Computed values

Be₂AuCu₃ (C222₁) was studied in r2SCAN, where its ρ_calc equals 9.96 g/cm^3, its E_compound − E_competing phases equals 32 meV per atom, its cohesive energy of the solid equals 3.85 eV/atom and its density of states at the Fermi energy equals 0.32 per eV per atom.
lithium metathioborate (Pna2₁) was studied in PBE, where its ρ_calc equals 2.26 g/cm^3 and its cohesive energy of the solid equals 4.28 eV/atom.
Sn₄Pd₂NiCo (P2/m) was studied in r2SCAN, where its ρ_calc equals 9.01 g/cm^3, its E_compound − E_competing phases equals 79 meV per atom, its cohesive energy of the solid equals 4.05 eV/atom and its density of states at the Fermi energy equals 0.51 per eV per atom.
Within PBEsol, AgTl₂BSe₄ (P1̄) is found to have a ρ_calc of 7.07 g/cm^3.
Within r2SCAN, EuSbO₂I (Cmcm) is found to have a ρ_calc of 6.57 g/cm^3, an E_compound − E_competing phases of 0 meV per atom and a cohesive energy of the solid of 4.35 eV/atom.
Within r²SCAN+rVV10, La2O2(CO3) (C2) is found to have a ρ_calc of 5.44 g/cm^3 and a cohesive energy of the solid of 6.85 eV/atom.
Within r²SCAN+rVV10, HgTl₂SiTe₄ (I4̄2m) is found to have a ρ_calc of 7.58 g/cm^3 and a cohesive energy of the solid of 2.79 eV/atom. Experimentally, it has a density of 7.687 g/cm³ (tetragonal, X-ray density).
Within r2SCAN, Rh₃Mn₂As (Immm) is found to have a ρ_calc of 9.82 g/cm^3, a cohesive energy of the solid of 4.75 eV/atom and a density of states at the Fermi energy of 0.257 per eV per atom.
PtMnF₆ (R3̄) was studied in r²SCAN+U, where its ρ_calc equals 5.71 g/cm^3. As measured, PtMnF6 (R-3) has a density of 5.64 g/cm³ (LiSbF6 type, powder).
Within r2SCAN, K₃Te₇ (C2/m) is found to have a ρ_calc of 4.22 g/cm^3, a cohesive energy of the solid of 2.44 eV/atom and a density of states at the Fermi energy of 0.347 per eV per atom.
Within r²SCAN+U, MnGdGe₂O₇ (Cmme) is found to have a ρ_calc of 6.17 g/cm^3 and an E_compound − E_competing phases of -7 meV per atom.
Within r²SCAN+rVV10, Hg6B8O15 (P2/c) is found to have a ρ_calc of 6.80 g/cm^3, an E_compound − E_competing phases of 29 meV per atom and a cohesive energy of the solid of 5.23 eV/atom.
CuScGe (F4̄3m) (no spin) was studied in r2SCAN, where its ρ_calc equals 5.82 g/cm^3, its cohesive energy of the solid equals 4.57 eV/atom and its density of states at the Fermi energy equals 0.10 per eV per atom.
ThGdSi₄ (P6/mmm) was studied in r2SCAN, where its ρ_calc equals 7.01 g/cm^3, its E_compound − E_competing phases equals 30 meV per atom, its cohesive energy of the solid equals 5.36 eV/atom and its density of states at the Fermi energy equals 0.41 per eV per atom.
Within r²SCAN+rVV10, Zn₂NCl (P4̄m2) is found to have a ρ_calc of 4.71 g/cm^3, an E_compound − E_competing phases of 82 meV per atom and a cohesive energy of the solid of 2.96 eV/atom.
ZnSeO₃·H₂O (Ama2) was studied in r²SCAN+D4, where its ρ_calc equals 3.98 g/cm^3 and its E_compound − E_competing phases equals 8 meV per atom. Measurements on ZnSeO3(H2O) (monoclinic, P21/c) find a density of 3.886 g/cm³ (calculated from lattice parameters, X-ray density).